DFT results

Lu2InGa in P4/mmm, #123 | GGA-PBEsol | density 10.05 g/cm³ | mean distance to the nearest neighbour 3.038 Å | lattice constant a 3.328 Å | lattice constant c 7.974 Å | mean distance from the Lu site to its 14 nearest neighbours 3.284 Å